DFT results

HSE06 gives TlAgTcCl6 (P-31c, trigonal) a calculated E_g of 2.3 eV.
HSE06 predicts that Cs2CeSe2I2 (I4/mmm, tetragonal) has a calculated E_g of 0.9 eV.
GW (G₀W₀@r2SCAN) predicts that BaSc2(SeO3)4 (P-1, triclinic) has a calculated E_g of 6.9 eV.
r²SCAN gives Ir7Zn (Fm-3m, cubic) a calculated E_g of 0.0 eV.